Simulation summary

| crystal | space group | case | method | absolute Seebeck coefficient S(T = 300 K) at doping level N = 1e+18 cm⁻³ [μV/K] | absolute Seebeck coefficient S(T = 300 K) at doping level N = 1e+19 cm⁻³ [μV/K] | absolute Seebeck coefficient S(T = 300 K) at doping level N = 1e+20 cm⁻³ [μV/K] | absolute Seebeck coefficient S(T = 300 K) at doping level N = 1e+21 cm⁻³ [μV/K] |
|---|---|---|---|---|---|---|---|
| 6H-cadmium iodide | P3m1 | electron carriers | r2SCAN + spin-orbit coupling | -523 | -326 | -142 | -41 |